Within GGA-PBEsol, SiGe (Pmma) is found to have a volume of 21.4 Å3/atom. Within MACE-MPA-0 (machine-learned potential), MoTa2HfC4 (No. 160) is found to have a formation energy of -0.57 eV atom⁻¹. ordered Hf0.75Zr0.25O2 (No. 121) (+1.2% biaxial strain in the (100) plane) was studied in PET-OMAD-S (machine-learned potential), where its strain-induced change in total energy equals 3.810 meV/atom and its mean in-plane stress (negative in compression) equals 4.540 GPa. Within PBE0@PBE, Tl2TeCl6 (No. 225) (-2% uniaxial strain along [001]) is found to have a computed minimum direct band gap of 3.993 eV.